Within hybrid DFT (HSE06), C12H8O10P2W2 [P-1] is found to have a calculated E_g^dir of 3.63 eV, a calculated band gap with SOC of 3.52 eV and a calculated minimum vertical band gap in the presence of SOC of 3.59 eV.
Na₃ErY₂S₆ [C2/m, no. 12] was studied in hybrid DFT (HSE06) (remark: 4f levels left out), where its calculated E_g^dir equals 3.64 eV.
SrAl₂As₂ [R-3m, no. 166] was studied in hybrid DFT (HSE06), where its calculated E_g^dir equals 1.26 eV and its calculated band gap with SOC equals 0.58 eV.
Within hybrid DFT (HSE06), Rb₃Ag₂CoF₉ [C2/m, no. 12] is found to have a calculated E_g^dir of 0.28 eV.
Within hybrid DFT (HSE06), Ca₂MgTeO₆ [C2/m, no. 12] is found to have a calculated E_g^dir of 5.16 eV, a calculated band gap with SOC of 5.03 eV and a calculated minimum vertical band gap in the presence of SOC of 5.16 eV.
Within hybrid DFT (HSE06), Rb₂AgAuBr₆ [I4/mmm, no. 139] is found to have a calculated E_g^dir of 0.83 eV, a calculated band gap with SOC of 0.73 eV and a calculated minimum vertical band gap in the presence of SOC of 0.86 eV.
C₁₀H₁₆N₈O₃ [I4₁, no. 80] was studied in hybrid DFT (HSE06), where its calculated E_g^dir equals 4.22 eV and its calculated band gap with SOC equals 4.16 eV.
Ac(NO₃)₂Br [C2/c, no. 15] was studied in hybrid DFT (HSE06), where its calculated E_g^dir equals 4.40 eV, its calculated band gap with SOC equals 4.24 eV and its calculated minimum vertical band gap in the presence of SOC equals 4.31 eV.
Within hybrid DFT (HSE06), ordered MgI₀.₅Cl₁.₅ [P-3m1, no. 164] is found to have a calculated E_g^dir of 5.80 eV, a calculated band gap with SOC of 5.48 eV and a calculated minimum vertical band gap in the presence of SOC of 5.54 eV.
Within hybrid DFT (HSE06), KUBr5 [C2/c] is found to have a calculated E_g^dir of 3.25 eV.
DySbI₆ [C2, no. 5] was studied in hybrid DFT (HSE06) (remark: 4f levels left out), where its calculated E_g^dir equals 3.12 eV, its calculated band gap with SOC equals 2.80 eV and its calculated minimum vertical band gap in the presence of SOC equals 2.84 eV.
Within r2SCAN+rVV10, KCdAsBr6 [P312] is found to have a calculated E_g^dir of 3.24 eV.